We ran r²SCAN with HSE06 band edges on a cobalt-for-zinc substitution (Co(Zn)) in AgZnPS₄ (space group Pna2₁, #33) (remark: further charges may be stable) and found that its ZPL position for hole capture by a center of charge -1 is 2.11 eV, its relaxation energy E_rel (hole capture, initial charge -1) is 0.25 eV, its average phonon energy ⟨ħω⟩ for hole trapping at a defect of charge -1 is 35 meV, its lower-bound estimate of the Huang–Rhys parameter S for hole trapping in charge state -1 is 7.3, its classical NMP hole-capture barrier (initial charge state -1) is 3.44 eV and its emission peak energy for radiative hole capture in charge state -1 is 1.86 eV.

We ran r2SCAN on the (103) surface of EuCr2As2 (space group I4/mmm) (ending in Cr over As) and found that its magnetization integrated within the sphere around each topmost Cr atom is 3.38 μB and its magnetization integrated within the sphere around each topmost Eu atom is 6.81 μB.

When BaMnSi (space group Cmcm, #63) is calculated with r²SCAN+rVV10, the Mn–Si nearest-neighbor distance is 2.51 angstrom and the Ba–Si nearest-neighbor distance is 3.35 angstrom.

We ran r²SCAN+rVV10 with HSE06 band edges on a carbon vacancy (V(C)) in C₄H₈Li₂O₈ (space group P1̄, #2) (site 2i at 0.38 0.84 0.17) (remark: further charges may be stable) and found that its ZPL position for hole capture by a center of charge -1 is 4.97 eV, its relaxation energy E_rel (hole capture, initial charge -1) is 3.18 eV, its emission peak energy for radiative hole capture in charge state -1 is 1.79 eV and its full width at half maximum of the emission band at 300 K for hole capture at charge -1 is 1.26 eV.